Calculated properties

* Ba3Sb2O6 in P-1: r2SCAN shifted to the HSE06 gap refractive index at 589 nm for light polarized nearly perpendicular to the ab plane 1.99, n (λ = 589 nm, E at 15° to b) 2.04, index of refraction at 589 nm along a principal axis tilted 6° from a 2.06
* Hf2MnFe5B2 in P4/mbm: r2SCAN local magnetic moment on Hf -0.31 μB, local magnetic moment on Mn 3.26 μB, local magnetic moment on B -0.14 μB
* Sr2Zn5In in Cmcm: r2SCAN lightness in the CIE L*a*b* color space 84, a* -1, CIE b* 10, CIE 1976 a,b chroma 11
* c-zirconium(IV) nitride in I-43d: r2SCAN bulk modulus under hydrostatic loading 194 GPa [measured: bulk modulus 219 GPa (cubic (c-Zr3N4))]